| compound | symmetry | case | theory | mass that it can give off as H2 [%] |
|---|---|---|---|---|
| Ni9H | I4/mmm | species: H2, start: crystal | r2SCAN | 0.19 |
| LiGaH4 | Cmcm | - | r2SCAN | 5.00 |
| NaFeAlH6 | F-43m | - | r2SCAN | 5.41 |